Within ωB97M-V/SMD//B3LYP-D4 with 12 explicit outer waters, [HfF5(H2O)2]- (solvent: water) (pentagonal bipyramid, spin multiplicity 1) is found to have a total outer-water charge (IAO) of -0.05 e.

Tricarbonyl(trimethylenemethane)ruthenium adsorbed on a full inhibitor layer of butylphosphonic acid (bound by BuPO3H2 + OH* → PC4H10O3* + H2O; 3.4 per nm²) on amorphous TiO2 with 4.1×10¹⁴ OH/cm² (1.46 nm² surface unit cell) was studied in r²SCAN+rVV10 (remark: not checked against measurements; one patch of a glass that a learned potential made), where its E_ads of the molecule (negative = bound) equals -0.73 eV.

Within r²SCAN+rVV10, InMe3 adsorbed on fluorinated monoclinic ZrO2(-111), with 18.0 F per nm² (coverage 0.75 per nm², reacted: split into InC2H6 (on F) and CH3 (on Zr), 1 In-C bond opened) (remark: not checked against measurements; the surface is metastable, as it has a lower form; other products may be lower) is found to have a reactive adsorption energy relative to the gas-phase molecule (negative = exothermic) of -1.42 eV.

Within hybrid DFT (HSE06), a Si vacancy near the pseudomorphic Si0.5Ge0.5/Si(001) interface (d_int = 7.7 Å in Si0.5Ge0.5 (interface #1), 1NN shell: 2 Ge, 2 Si) (remark: one site in one model; this method missed its lab check) is found to have a thermodynamic charge-state transition energy (0/-1) from the valence band top of Si0.5Ge0.5 of 0.40 eV, an E_CBM(Si0.5Ge0.5) − ε(0/-1) of 0.34 eV, an ε(0/-1) − E_VBM, Si of 0.91 eV, a depth of the (0/-1) transition level below the Si conduction band edge of 0.22 eV, a thermodynamic charge-state transition energy (-1/-2) from the valence band top of Si0.5Ge0.5 of 0.65 eV and an E_CBM(Si0.5Ge0.5) − ε(-1/-2) of 0.09 eV.

Within r²SCAN+rVV10 on rescaled rev-vdW-DF2 geometries, one oxygen atom incorporated on the zirconium sublattice of ZrSi2 at 4.3 Å below the silicon-terminated (021) face (axes c < a < b, O relaxes off the site) (remark: the same calculation in rev-vdW-DF2 missed its lab check on pure metals) is found to have a substitution energy of O for Zr (O referenced to gas-phase H2O minus H2, Zr to solid Zr) of 4.21 eV and a segregation energy relative to the equivalent site 4.6 Å below the surface (negative if this site is favored) of -0.22 eV.

the step Ni(CH3N(CH3)CH2C(CH3)O)* → Ni* + CH3N(CH3)CH2C(CH3)O* on the (111) face of NiSi, Ni/Si-terminated was studied in optB88-vdW//rev-vdW-DF2 (remark: this method puts whole depositions too far uphill), where its reaction energy E_rxn, non-interacting separate adsorbates equals -0.30 eV.

Within r²SCAN+rVV10, a single Co adatom on one layer of pseudomorphic Pt on Ru(0001) (remark: not checked against measurements; the added element's arrangement is assumed) is found to have a lowest hopping diffusion barrier of 0.089 eV.

Within RPBE//rev-vdW-DF2, the reaction TiCl4(g) + 1/2 [AlCl3]2(g) + 7/2 H2(g) → TiAl(s) + 7 HCl(g) (remark: this method missed its lab check, putting depositions too far uphill) is found to have an E_elec(products) − E_elec(reactants) of 7.21 eV, a reaction free energy ΔG(T = 200 °C, p_i = 1 bar for each gas) of 5.80 eV, a reaction free energy ΔG(T = 300 °C, p_i = 1 bar for each gas) of 5.50 eV and a reaction free energy ΔG(T = 400 °C, p_i = 1 bar for each gas) of 5.21 eV.

Si-O bond breaking by H3PO4(aq) in SiO2 modeled as a Si(OH)2F-OSiH3 cluster (microsolvated by 3 extra waters, 1 mol/L etchant, associative route) was studied in ωB97M-V/SMD//B3LYP-D4 (remark: this method missed its lab check), where its electronic complexation energy (reactant complex minus separated reactants) equals -57.8 kJ mol⁻¹, its electronic energy of TS1 (Si–O bond formation) relative to the isolated reactants equals -35.5 kJ mol⁻¹, its ΔE_elec of the intermediate (adduct) vs. separated reactants equals -39.7 kJ mol⁻¹, its relative electronic energy of transition state 2 (Si-O scission and H transfer, separated reactants as zero) equals -3.0 kJ mol⁻¹ and its ΔE_el(separated reactants → product complex) equals -43.5 kJ mol⁻¹.

H interstitial in amorphous Ga-Zn-O (Ga:Zn = 1:1) (-1 charge state, Ga–OH–Zn hydroxyl, d(Ga–O) = 1.97 Å, d(Zn–O) = 2.04 Å, d(H···O) = 1.91 Å to the next O) was studied in DFT (r2SCAN) (remark: a learned potential made the glass; this method's wavenumbers just missed their lab check), where its O-H stretching vibration wavenumber without anharmonic correction equals 3542 1/cm, its bond length d(O-H) equals 0.974 Å and its Bader charge of H equals 0.59 e.

the symmetric tilt grain boundary on the (116) plane about the [1-10] axis in WSi2 (C11b structure) was studied in DFT (r2SCAN) (remark: not checked against measurements), where its W_sep (work of separation) equals 4.26 J/m2.

A Zn atom (bonded to 4 O; 3.36 Å from the defect) at an O vacancy holding one H (charge +1; as H on metal; the missing O was bonded to 2 In and 1 Zn; nearest metals Zn at 1.8 Å, In at 2.1 Å, In at 2.1 Å, Ga at 3.3 Å and Zn at 3.5 Å) in melt-quenched amorphous InGaZnO4 (quench rate 3 K/ps) was studied in LAK on r²SCAN geometries (remark: such values missed their lab check; a learned potential made the glass), where its ⁶⁷Zn quadrupolar coupling constant C_Q equals -26.4 MHz.

Within B3LYP-D4/C-PCM with 12 explicit outer waters, aqueous-phase [Hf(SO4)2(H2O)4] (dodecahedral, singlet, ligand bound by 4 sulfuryl O; ligand, in any protonation state: sulfate) is found to have a mean bond length from Hf to the ligand's sulfuryl O of 2.242 Å, a ⟨r(Hf–OH2)⟩ of 2.195 Å, a no. of H-bonds donated to outer H₂O of 6 and a number of HOH···solute hydrogen bonds from the outer waters of 7.

A Ga atom (bonded to 5 O at 1.88 to 2.06 Å) in amorphous In-Ga-Zn oxide (In:Ga:Zn = 4:2:3) (defect-free, quenched sample 6) was studied in HSE06 on r²SCAN geometries (remark: such values missed their lab check; a learned potential made the glass), where its ⁷¹Ga quadrupolar coupling constant C_Q equals 6.8 MHz.

gaseous InCl2(AsH3)⁻ (singlet, anion of: (arsine)dichloroindium) was studied in ωB97X-D3(BJ), where its shortest central atom–ligand distance d(In–Cl) equals 2.559 Å, its longest centre–ligand distance r_max(In–Cl) equals 2.578 Å, its distance between the indium and arsenic atoms equals 3.362 Å, its smallest As–In–Cl bond angle equals 67 °, its maximum As–In–Cl valence angle equals 74 ° and its θ_Cl-In-Cl equals 97 °.

Within RPBE//rev-vdW-DF2, the decomposition of adsorbed Ta(HN(CH3)2)(NH2) to adsorbed Ta(NH2) and HN(CH3)2 on the nitrogen-terminated (10-11) surface of ε-TaN (remark: the barrier may be too low, as DFT didn't follow the whole path) is found to have an E_a from the adsorbed reactant of 1.21 eV.

a free-standing (001) slab of polar orthorhombic (Pca21) HfO2 with 6 cation layers (polar axis c, 1×2 cell, with 2 × (OH⁻ added on the positive face and H⁺ added on the negative face), doped with 1 Al for Hf and 1 interstitial H per 52 Å² cell, dopants in the outermost cation layer at the polarization's positive face) was studied in r²SCAN+rVV10 (remark: this method missed its lab check), where its E_seg (referenced to the film center, negative if favorable) equals -1.597 eV per Al.

Within PBEsol on HSE06 geometries, a defect pair of arsenic at a substitutional site and a carbon interstitial defect (As_Si–C_i) in Si (silicon) (charge 0, spin 1/2, about Cs symmetry, nucleus: Si with 4 Si at 2.35 to 2.36 Å, 5.38 Å from the atom with the most spin, mean of 2 alike) (remark: sensitive to the k-mesh; the isotropic part lacks core polarization) is found to have a ²⁹Si isotropic hf coupling (A_xx + A_yy + A_zz)/3 of -8.24 MHz and an A_dip(²⁹Si) (A∥ = A_iso + 2A_dip) of -1.13 MHz.

Within ωB97M-V//ωB97X-D3(BJ), the gas-phase dissociative electron attachment e⁻ + SnCl2(OMe2) → SnCl(OMe2)⁻ (as loosely held pieces) + Cl (remark: not checked against measurements) is found to have a thermochemical threshold E_th(0 K) of 3.13 eV.

Within RPBE on rescaled rev-vdW-DF2 geometries, one Ag atom filling a monovacancy 1.8 Å beneath the Cu(100) surface (remark: the same calculation in rev-vdW-DF2 missed its lab check on pure metals) is found to have a ΔE_sub (Ag from Ag(s), Cu to Cu(s)) of 0.46 eV and a segregation energy relative to the equivalent site 5.4 Å below the surface (negative if this site is favored) of 0.05 eV.

The etch step (*O)3SiF + HF(g) + iPrOH(g) → (*O)2SiF2 + *OH + CH3(CH(CH3)(OH))(g) (HF breaking the Si-O back bond, with iPrOH as the proton's relay) on α-cristobalite SiO2(101) with 4.9 single silanols per nm² (1.63 nm² cell) was studied in r²SCAN+rVV10 (remark: charges from the smooth valence density), where its Bader charge on the reacting Si in the TS equals 3.27 e and its Bader charge on the reacting F in the TS equals -0.85 e.

gaseous CuCp(NMe3) (name: (cyclopentadienyl)(trimethylamine)copper) was studied in B2GP-PLYP-D3(BJ)//ωB97X-D3(BJ) (remark: not checked against measurements; the ion is at best metastable; a dipole-bound anion wouldn't show in this basis), where its adiabatic electron affinity for forming the anion as weakly bound fragments equals -0.70 eV.

TiCl4/a-Al2O3, clean amorphous surface (molecular adsorption, coverage 0.90 nm⁻²) was studied in HSE06-D3//r²SCAN+rVV10 (remark: not checked against measurements; one small patch, and a learned potential made the glass; at best metastable, as a reacted form is lower in r2SCAN+rVV10), where its adsorbate binding energy E_b (more negative = stronger binding) equals -2.68 eV.

the reaction O2* → 2 O* on Ir(111) precovered with 5.8 O per nm² (1.03 nm² cell) was studied in harmonic transition-state theory on rev-vdW-DF2 (remark: this method missed its lab check on clean surfaces' barriers; any barrier to entering the layer is left out), where its log10 γ (reaction probability per gas-phase collision with the surface, no blocking by the layer, 300 °C) equals 0.0.

Within rev-vdW-DF2, an adsorbed layer of CH3O on Al-terminated RuAl(100) (1.07 nm² surface supercell) (remark: not checked against measurements; the surface itself rearranges; at best metastable in rev-vdW-DF2; a forced packing, past saturation; may be far too high, as forms that rebuild the surface were set aside) is found to have a mean formation energy per adsorbate at 14.0 per nm², referenced to CH4(g), H2O(g) and H2(g) of 0.89 eV and a mean formation energy per adsorbate at 14.9 per nm², referenced to CH4(g), H2O(g) and H2(g) of 1.14 eV.

Within scalar-relativistic ωB97M-V, an isolated neutral Sc–Ta atom pair (lowest state found, referenced to the free atoms) (remark: not checked against measurements; lacks spin-orbit coupling, which matters here) is found to have a potential energy of interaction with the atoms 1.6 Å apart of 6.549 eV, a potential energy of interaction with the atoms 1.8 Å apart of 1.439 eV, a potential energy of interaction with the atoms 2 Å apart of -0.218 eV and a potential energy of interaction with the atoms 2.2 Å apart of -0.461 eV.

An O atom (bonded to 2 Ge of the surface) of reacted O2 (split into 2 × O (on Ge)) on clean Ge(100)-p(2×2) surface with asymmetric dimers (surface concentration Γ = 0.78 nm⁻²) was studied in r²SCAN ΔSCF on r²SCAN+rVV10 geometries (remark: not checked against measurements; other products may be lower), where its O 1s chemical shift referenced to the oxygen atom bonded to 2 H in the free H2O molecule equals -5.35 eV, its initial-state contribution to the O 1s core-level shift relative to O bonded to 2 H in gas-phase H2O equals -0.34 eV and its final-state component ΔE_final of the O 1s shift from O bonded to 2 H in H2O gas equals -5.01 eV.

The reaction Hthd → thd* + H* (by O-H scission; Hthd = 2,2,6,6-tetramethyl-3,5-heptanedione (enol)) on amorphous HfO2 with 6.7×10¹⁴ OH/cm² (2.39 nm² surface unit cell) was studied in r²SCAN+rVV10 (remark: an unconfirmed saddle; one patch of a glass that a learned potential made; other bonds change too), where its Bader charge on the reacting Hf atom in the transition state equals 2.76 e and its Bader charge on the reacting H atom in the transition state equals 0.66 e.

an extra H atom in amorphous Ti37Al27C36 (in one cell, at the most stable site, with nearby atoms Ti 1.83, Ti 1.94, Ti 1.99 Å away, without zero-point energy) was studied in RPBE on rescaled r²SCAN geometries (remark: not checked against measurements; a learned potential made the glass), where its solution energy per atom at the most stable site relative to H2 gas equals -0.40 eV.

Within B2GP-PLYP-D3(BJ)//ωB97X-D3(BJ), the gas-phase DEA reaction TeCl(SH) + e⁻ → Te(SH)⁻ + Cl (remark: not checked against measurements) is found to have a thermochemical threshold E_th(0 K) of 0.56 eV.

Within DFT-PBEsol, ZB AlN containing 25% ytterbium (cation basis) (cell and ions relaxed to zero stress, single Al36Yb12N48 SQS cell) (remark: not checked against measurements) is found to have an energy difference from the wurtzite phase, E − E_wurtzite of 103.2 meV per formula unit.

Within HSE06 (relaxed in HSE06), (O2)_i in a-In2O3 (average over sites adjacent to voids) (remark: a learned potential made the glass; not checked against measurements, and a related check on crystals missed) is found to have an effective correlation energy U_eff of 0.21 eV.